When CTAS (Ca3Al3Si2TaO14) is calculated with r²SCAN, the mean atomic volume is 11.9 Å³ per atom.
We ran DFT-LDA on CuNiIn3 in P3m1 and found that its mean atomic volume is 17.2 Å³ per atom.
We ran AM05 on Fe3Rh4Ge in P4/mmm (under 8 GPa pressure) and found that its mean atomic volume is 12.6 Å³ per atom.
We ran r²SCAN on ordered InP0.75As0.25 in Amm2 and found that its mean atomic volume is 26.4 Å³ per atom.